Q: What does DFT (r2SCAN) give for Pd8Al2Te in C2/m?
A: The absorption cross section per unit volume of a small sphere in water from 400 to 700 nm is 19 μm²/μm³ and the absorption cross section per unit volume of a small sphere in water from 700 to 1350 nm is 6.0 μm²/μm³.

Q: What does DFT (r2SCAN) give for Y2PdGa10 in I4/mmm?
A: The absorption cross section per unit volume of a small sphere in water from 400 to 700 nm is 10 μm²/μm³ and the absorption cross section per unit volume of a small sphere in water from 700 to 1350 nm is 3.6 μm²/μm³.

Q: What does DFT (r2SCAN) give for ordered Ta<sub>1.5</sub>Nb<sub>0.5</sub>Mn in P4/mmm, no. 123?
A: The absorption cross section per unit volume of a small sphere in water from 400 to 700 nm is 9.8 μm²/μm³ and the absorption cross section per unit volume of a small sphere in water from 700 to 1350 nm is 3.6 μm²/μm³.

Task: estimate the DFT (r2SCAN) result for intermetallic Sc<sub>2</sub>HfIr<sub>3</sub> in P4/mmm, no. 123.
Answer: absorption cross section per unit volume of a small sphere in water from 400 to 700 nm 18 μm²/μm³ and absorption cross section per unit volume of a small sphere in water from 700 to 1350 nm 4.1 μm²/μm³

Q: What does r2SCAN+rVV10 give for Y6Sb3As2Te in C2/m?
A: The absorption cross section per unit volume of a small sphere in water from 400 to 700 nm is 11 μm²/μm³ and the absorption cross section per unit volume of a small sphere in water from 700 to 1350 nm is 3.7 μm²/μm³.

Q: What does DFT (r2SCAN) give for intermetallic Hf<sub>2</sub>FeZn in P4/mmm, no. 123?
A: The absorption cross section per unit volume of a small sphere in water from 400 to 700 nm is 12 μm²/μm³ and the absorption cross section per unit volume of a small sphere in water from 700 to 1350 nm is 5.7 μm²/μm³.

Q: What does DFT (r2SCAN) give for intermetallic ScRu<sub>2</sub>Al<sub>10</sub> in Cmcm, no. 63?
A: The absorption cross section per unit volume of a small sphere in water from 400 to 700 nm is 10 μm²/μm³ and the absorption cross section per unit volume of a small sphere in water from 700 to 1350 nm is 3.6 μm²/μm³.

Q: What does DFT (r2SCAN) give for Zr3TcZn2 in P4/mmm?
A: The absorption cross section per unit volume of a small sphere in water from 400 to 700 nm is 11 μm²/μm³ and the absorption cross section per unit volume of a small sphere in water from 700 to 1350 nm is 4.4 μm²/μm³.

Task: estimate the DFT (r2SCAN) result for intermetallic SrZnSn<sub>3</sub> in I4mm, no. 107.
Answer: absorption cross section per unit volume of a small sphere in water from 400 to 700 nm 10 μm²/μm³ and absorption cross section per unit volume of a small sphere in water from 700 to 1350 nm 4.4 μm²/μm³

Q: What does DFT (r2SCAN) give for Ag<sub>2</sub>F<sub>5</sub> (silver fluoride) in C2/c, no. 15?
A: The absorption cross section per unit volume of a small sphere in water from 400 to 700 nm is 41 μm²/μm³ and the absorption cross section per unit volume of a small sphere in water from 700 to 1350 nm is 17 μm²/μm³.

Q: What does DFT (r2SCAN) give for intermetallic ZrAuZn in P6<sub>3</sub>/mmc, no. 194?
A: The absorption cross section per unit volume of a small sphere in water from 400 to 700 nm is 15 μm²/μm³ and the absorption cross section per unit volume of a small sphere in water from 700 to 1350 nm is 4.1 μm²/μm³.

Task: estimate the r2SCAN+rVV10 result for AgTe in C2/m.
Answer: absorption cross section per unit volume of a small sphere in water from 400 to 700 nm 18 μm²/μm³ and absorption cross section per unit volume of a small sphere in water from 700 to 1350 nm 6.4 μm²/μm³